{"formula": "TiTaFeCo", "sg": "F-43m, #216", "xc": "PBEsol+DMFT", "highest long-lived on-site d-electron moment in the paramagnetic (PM) phase [Bohr magnetons]": 0.660, "largest instantaneous d-shell moment m_inst [Bohr magnetons]": 1.784, "ratio of the quasiparticle effective mass to the band mass": 1.878}
{"formula": "cubic SrMn7O12", "case": "(001)-plane biaxial strain: -3%", "xc": "DFT-LDA", "N(E) within ~0.4 eV of EF [states/eV per atom]": 0.473, "spin polarization near EF [%]": -22.97, "largest on-site spin moment [Bohr magnetons]": 3.768}
{"formula": "V2CrN", "sg": "P63/mmc, #194", "xc": "PET-OMat-S (machine-learned potential)", "lowest optical phonon frequency at Γ (imaginary shown as negative) [cm⁻¹]": -111.3}
{"formula": "Pt3NiTe8", "sg": "R-3m, #166", "xc": "OFR2", "remark": "doubtful: it includes the strain energy of another functional's geometry", "enthalpy of formation [eV/atom]": -0.35}
{"formula": "CaMg2Ir", "sg": "Cmcm, #63", "case": "(001)-plane biaxial strain: -0.5%", "xc": "r2SCAN meta-GGA", "cell length a [Å]": 4.222, "unit-cell edge length b [Å]": 10.33, "c-axis length [Å]": 8.036, "mass per unit volume [g/cm^3]": 5.322, "⟨dNN⟩ [Å]": 2.776, "minimum first-shell coordination distance d_min of Ir [Å]": 2.701}
{"formula": "CaZrN2", "sg": "R-3m, #166", "xc": "HSE06 hybrid DFT", "computed smallest direct gap [eV]": 2.157}
{"formula": "Nd2Ni4AlSi3", "sg": "P-4m2, #115", "xc": "DFT (PBEsol)", "total magnetic moment per atom [μ_B/atom]": 0.66}
{"formula": "WTiPt2", "sg": "Cmmm", "xc": "EAM (force field)", "remark": "without LO-TO splitting", "highest-frequency Γ mode without LO–TO splitting [cm⁻¹]": 237}
{"formula": "Mg2SiSe4", "sg": "Fd-3m", "xc": "HSE06 hybrid DFT", "computed Eg [eV]": 0.94}
{"formula": "C15 ZrCo2", "sg": "Fd-3m", "case": "+1.5% biaxial strain in the (001) plane", "xc": "r2SCAN-L", "computed Eg [eV]": 0.00}
{"formula": "Cr3Si-type Mo3Pt", "case": "(001)-plane biaxial strain: -2%", "xc": "DFT (PBEsol)", "N(E) within ~0.2 eV of EF [states/eV per atom]": 0.958, "energy relative to the unstrained structure [meV atom⁻¹]": 23.40, "direction-averaged in-plane stress σip (positive for tension) [GPa]": -12.67}
{"formula": "MgAg2GeSe4", "sg": "Fmm2", "xc": "r2SCAN meta-GGA", "energy at which optical absorption first reaches 10 per micrometre [eV]": 1.969, "optical reflectance for 589 nm light [%]": 23.90, "optical constant n at 589 nm": 2.810, "optical constant k at λ = 589 nm": 0.504, "optical constant n at 193 nm": 2.176, "optical constant k at λ = 193 nm": 1.913}
{"formula": "HfTiVTe6", "sg": "P3m1, #156", "xc": "PBEsol+DMFT", "highest long-lived on-site d-electron moment in the paramagnetic (PM) phase [Bohr magnetons]": 1.466, "largest instantaneous d-shell moment m_inst [Bohr magnetons]": 2.294, "ratio of the quasiparticle effective mass to the band mass": 2.100}
{"formula": "Co2In3", "sg": "P-3m1, #164", "xc": "r2SCAN meta-GGA", "remark": "doubtful", "V/N [Å³ per atom]": 17.9}
{"formula": "GaAlB2As4", "sg": "Ima2, #46", "xc": "TPSSh", "remark": "doubtful: it includes the strain energy of another functional's geometry", "configurational energy (Amm2 ordering taken as zero) [meV atom⁻¹]": 16.33}
{"formula": "CuBS2", "sg": "P21, #4", "case": "-0.75% uniaxial strain parallel to [001]", "xc": "mBJ", "remark": "doubtful", "direction-averaged hole mass mh (harmonic mean) [m_0]": 2.078}